DFT results

* AgSrAs [No. 194], valence-band holes: r2SCAN with spin–orbit coupling (remark: The undoped crystal's own electrons and holes change the coefficient by 10 μV/K or more up to 10¹⁸ per cm³ at 300 K, up to 10¹⁹ at 600 K and up to 10¹⁹ at 900 K, and the second set's often at heavier doping and lower temperature too. Those values, of which some even have their sign reversed, hang on the gap, and on giving electrons and holes the same relaxation time. r2SCAN usually makes a gap too narrow. HSE06 gives these bands a gap of 0.32 eV) Seebeck coefficient at 900 K (doping 1e+18 per cm³) -20 μV/K, Seebeck coefficient at 900 K (doping 1e+19 per cm³) 141 μV/K, Seebeck coefficient at 900 K (doping 1e+20 per cm³) 146 μV/K
* RhBi2 [P21/c]: r2SCAN with spin–orbit coupling (remark: The undoped crystal's own electrons and holes change the coefficient by 10 μV/K or more up to 10²⁰ per cm³ at 300 K, up to 10²¹ at 600 K and up to 10²¹ at 900 K, and the second set's often at heavier doping and lower temperature too. Those values, of which some even have their sign reversed, hang on the overlap, and on giving electrons and holes the same relaxation time. HSE06 gives these bands no gap) undoped carriers of each sign (300 K) 1.1e+20 per cm³, undoped carriers of each sign (600 K) 2.1e+20 per cm³, undoped carriers of each sign (900 K) 3.9e+20 per cm³